Simulation summary

r2SCAN+rVV10 gives Bi1 Rb1 Te3 Zn1 (space group P21/m, monoclinic) a mean Bader charge (Rb) of 0.80 e, a mean Bader charge (Bi) of 0.87 e, a mean Bader charge (Zn) of 0.57 e and a mean Bader charge (Te) of -0.75 e.
In the lab, Ca2SnO4 (Pbam) shows a band gap of 5.05 eV. r2SCAN with spin–orbit coupling predicts that calcium orthostannate (space group P42/ncm, tetragonal) has a r2SCAN gap with the coupling of 3.80 eV.
r2SCAN gives As1 Cu1 Li2 O4 (space group Pmn21, orthorhombic) an energy above hull of 52 meV/atom, a cohesive energy of 4.29 eV/atom and a density of 4.13 g/cm³.
r2SCAN gives Cu1 Ni3 Pd2 (space group C2/m, monoclinic) a nearest neighbours (Ni–Ni) of 2.40 Å, a nearest neighbours (Ni–Pd) of 2.55 Å and a nearest neighbours (Pd–Cu) of 2.56 Å.
r2SCAN gives Ag1 Cu3 O12 V4 (space group Im-3, cubic) a states at the Fermi level of 0.25 per eV per atom.
r2SCAN predicts that Ag1 Ga1 La6 (space group I4/mmm, tetragonal) has an electrons per atom (filled shells, Ga 4s) of 1.2, a band centre from the Fermi level (filled shells, Ga 4s) of -5.92 eV, an electrons per atom (filled shells, Ga 4p) of 2.1 and a band centre from the Fermi level (filled shells, Ga 4p) of -1.34 eV.
r2SCAN predicts that Co1 Ru3 Si4 Sr2 (space group P-4m2, tetragonal) has an interband ε2 (0.5 eV) of 24, an interband ε2 (0.75 eV) of 29, an interband ε2 (1 eV) of 23, an interband ε2 (1.25 eV) of 18, an interband ε2 (1.5 eV) of 14 and an interband ε2 (2 eV) of 12.
r2SCAN predicts that Au1 Co2 S4 (space group Fd-3m, cubic) has an absorption of a small sphere in water (400 to 700 nm) of 16 μm²/μm³ and an absorption of a small sphere in water (700 to 1350 nm) of 3.8 μm²/μm³.
r2SCAN+rVV10 gives UO2(H2AsO4)2·H2O (space group C2/c, monoclinic) a formation energy of -1.61 eV per atom.
r2SCAN predicts that Li3 S6 Sm1 Y2 (space group C2/m, monoclinic) has an electron density of states mass of 1.2 m_e, an effective density of conduction states at 300 K of 3.4e+19 per cm³, a distance to the next conduction band of 0.59 eV, a hole mass of 0.97 m_e, a hole density of states mass of 2.6 m_e and an effective density of valence states at 300 K of 1.1e+20 per cm³.
r2SCAN predicts that BaPd2Au10 (space group Fmmm) has a states at Fermi level with spin-orbit coupling of 0.29 per eV per atom.
r2SCAN+rVV10 predicts that C3H4KN3OS3 (space group P-1, triclinic) has a nearest neighbours (O–H) of 0.97 Å, a nearest neighbours (N–H) of 1.03 Å, a nearest neighbours (C–N) of 1.34 Å, a nearest neighbours (C–S) of 1.66 Å and a nearest neighbours (K–O) of 2.67 Å.